| crystal | observed | method | remark | result |
|---|---|---|---|---|
| P63/mmc Mg(0001) on P63/mmc InSe(0001) | - | r²SCAN+rVV10 with HSE06 band edges | this method failed a lab check: a barrier's change between two metals on one substrate | n-type SBH -0.320 eV; p-type SBH 1.44 eV |
| single-layer MoSe₂/Ag(110) | - | r²SCAN+rVV10 with HSE06 band edges | this method failed a lab check: a barrier's change between two contacts, against spectra | n-type SBH 0.436 eV; p-type SBH 1.37 eV |
| NiGa contact on GaAs(100) | - | r²SCAN with HSE06 band edges | this method failed a lab check: a barrier's change between two contacts on one III–V crystal; this method failed a lab check: a barrier's change between two nitrides or other such compounds on Si or Ge | n-type SBH 0.665 eV; p-type SBH 0.560 eV |
| fcc Al(111)/tetragonal La₂Pd₂O₅(110) interface | - | r²SCAN+rVV10 with HSE06 band edges | this method failed a lab check: a barrier's change between two metals on one substrate | n-type SBH 0.758 eV; p-type SBH 2.10 eV |
| fcc Al(111)/orthorhombic SrCaGe(001) interface | - | r²SCAN+rVV10 with HSE06 band edges | this method failed a lab check: a barrier's change between two metals on one substrate | n-type SBH 0.651 eV; p-type SBH 0.206 eV |
| Fm-3m Pd(110) on I41/amd LuVO4(100) | - | r²SCAN+rVV10 with HSE06 band edges | this method failed a lab check: a barrier's change between two metals on one substrate | n-type SBH 0.606 eV; p-type SBH 3.82 eV |
| Pnnm PtGe2(101) on P63/mmc InGaO3(10-10), fit 2 | - | r²SCAN+rVV10 with HSE06 band edges | this method failed a lab check: a barrier's change between two metals on one substrate | n-type SBH 0.207 eV; p-type SBH 3.09 eV |
| Bi contact on ZnSe(001) | Bi on ZnSe: Schottky barrier for electrons = 1.14 eV (300 K, n-type, highest reported value) | r²SCAN with HSE06 band edges | this method failed a lab check: a barrier's change between two contacts on one III–V crystal; this method failed a lab check: a barrier's change between two nitrides or other such compounds on Si or Ge | n-type SBH 1.30 eV; p-type SBH 0.993 eV |
| NiAl(110) on ZrO2(111) (baddeleyite structure) | - | r²SCAN+rVV10 with HSE06 band edges | - | n-type SBH 1.22 eV |
| tetragonal BaNb₇O₉(001)/cubic ZnS(110) interface | - | r²SCAN+rVV10 with HSE06 band edges | this method failed a lab check: a barrier's change between two metals on one substrate | n-type SBH 0.861 eV; p-type SBH 2.54 eV |
| monolayer MoS2 on Au(100) | - | r²SCAN+rVV10 with HSE06 band edges | this method failed a lab check: a barrier's change between two contacts, against spectra | n-type SBH 0.650 eV; p-type SBH 1.43 eV |
| 4H-SiC channel with an amorphous Nb₀.₇Ge₀.₃O₂.₃₅ dielectric | - | r²SCAN with hybrid band edges | a learned potential made the glass; this method failed a lab check: barrier for electrons | electron barrier from 4H-SiC into Nb₀.₇Ge₀.₃O₂.₃₅ 0.246 eV |